- Bi4SSeTe4 (C2/m), sheet, 1 layer: r2SCAN+rVV10 electron affinity (EA) 4.4 eV
- GeSiN2O (P2_1, #4), (001) surface plane, 14.4 Å thick layer: WC electron affinity (EA) 3.6 eV